NaLiUF₆ in P4₂nm | r2SCAN+U shifted to the HSE06 gap | refractive index in the long-wavelength limit: 1.48 | electronic dielectric constant: 2.20 | refractive index at 589 nm: 1.49 | birefringence in the long-wavelength limit: 0.027 | birefringence Δn at 589 nm: 0.028 | V_d: 67
Zr₅C₄N in R3̄m | r2SCAN | unscreened Drude ħω_p: 4.00 eV | smallest principal Drude plasma energy ħω_p: 3.19 eV | lowest plasmon frequency: 15.94 eV | fraction of incident sunlight absorbed by an opaque specimen: 56 % | daylight transmission at 10 nm thickness: 32 % | hyperbolic bandwidth: 0.00 eV
Ba₂Pd₃As in Pmm2 | r2SCAN | unscreened Drude ħω_p: 2.96 eV | smallest principal Drude plasma energy ħω_p: 1.22 eV | lowest plasmon frequency: 9.35 eV | fraction of incident sunlight absorbed by an opaque specimen: 53 % | daylight transmission at 10 nm thickness: 38 % | hyperbolic bandwidth: 0.00 eV
HgPSe2S in P-1 | r2SCAN+rVV10 shifted to the HSE06 gap | refractive index in the long-wavelength limit: 2.68 | electronic dielectric constant: 7.16 | refractive index at 589 nm: 2.93 | birefringence in the long-wavelength limit: 0.446 | birefringence Δn at 589 nm: 0.527 | direct absorption edge (α = 1 μm⁻¹): 2.58 eV
silver lead pyrophosphate in P1̄ | r2SCAN + spin-orbit coupling | spin splitting ΔE_VB: 0.00 meV | spin-splitting parameter α of the valence band: 0.00 eV Å | spin splitting of the conduction band: 0.00 meV | k-linear conduction-band spin-splitting coefficient: 0.00 eV Å
C₉H₁₀AgNO₃ in P2₁ | r2SCAN+rVV10 | bulk modulus B: 20 GPa
DyNi₄P₂ in P4₂/mnm | r2SCAN | 5d-projected electron count per Dy site in the occupied bands: 2.5 | 3d-projected electron count per Ni site in the occupied bands: 8.8 | occupied Ni 3d band center relative to the Fermi level: -2.17 eV | 3p-projected electron count per P site in the occupied bands: 3.8 | occupied P 3p band center relative to the Fermi level: -5.02 eV
SrZrBr₆ in C2/m | r2SCAN + spin-orbit coupling | spin splitting ΔE_VB: 0.00 meV | spin-splitting parameter α of the valence band: 0.00 eV Å | spin splitting of the conduction band: 0.00 meV | k-linear conduction-band spin-splitting coefficient: 0.00 eV Å
Mg2AgIn in P4/mmm | r2SCAN | mean Bader basin volume V_Bader of Mg: 6.9 Å^3 | mean Bader basin volume V_Bader of Ag: 32.3 Å^3 | mean Bader basin volume V_Bader of In: 35.3 Å^3
ScRuGa in P-62m, 99Ru Mössbauer spectrum | r2SCAN | isomer shift at Ru nuclei with respect to a metallic Ru absorber: -0.33 mm/s | Ru quadrupole interaction eQV_zz: 0.36 mm/s | electric field gradient V_zz at Ru: 4.61 ×10²¹ V/m² | electric field gradient asymmetry η at the ruthenium nucleus: 0.20
NbCo4Ga3 in R-3m | r2SCAN | elastic shear modulus: 81.9 GPa | elastic modulus: 214 GPa | Poisson's ratio (μ): 0.31 | mass per unit volume: 9.03 g/cm3 | incompressibility K: 185 GPa | elastic anisotropy (universal index): 0.35
Ba₃CaTc₂O₉ in P3̄m1 | r2SCAN | mean Bader basin volume V_Bader of Ba: 22.0 Å^3 | mean Bader basin volume V_Bader of Ca: 10.5 Å^3 | mean Bader basin volume V_Bader of Tc: 9.6 Å^3 | mean Bader basin volume V_Bader of O: 12.8 Å^3
Ba₂PbB₂S₆ in C2/m | HSE06 | theoretical lowest direct bandgap: 2.83 eV | theoretical band gap with SOC: 1.84 eV | theoretical direct band gap with SOC: 2.70 eV
Mg₆Zn₅ in C2/m | r2SCAN | Drude plasma frequency: 6.25 eV | v_F,rms: 9.58 ×10⁵ m/s | figure of merit ρ_0λ: 12.7 ×10⁻¹⁶ Ω m² | smallest intraband plasma frequency: 5.97 eV | highest plasma frequency ω_p in any direction: 6.41 eV | product of bulk resistivity and mean free path (ρ_0λ) along the optimal axis: 12.3 ×10⁻¹⁶ Ω m²
CrMnZn in Imm2 | r2SCAN | unscreened Drude ħω_p: 3.52 eV | smallest principal Drude plasma energy ħω_p: 1.16 eV | lowest plasmon frequency: 13.51 eV | interband absorption onset energy: 0.68 eV | fraction of incident sunlight absorbed by an opaque specimen: 51 % | daylight transmission at 10 nm thickness: 23 %
BaZn₃Sb₃ in R3̄ | r2SCAN+rVV10 | electric field gradient V_zz at Ba: -3.98 ×10²¹ V/m² | electric field gradient asymmetry η at the barium nucleus: 0.00 | Ba quadrupolar coupling magnitude: 22.7 MHz | highest-frequency Ba NQR line: 11.4 MHz | electric field gradient V_zz at Zn: 0.95 ×10²¹ V/m² | electric field gradient asymmetry η at the zinc nucleus: 0.66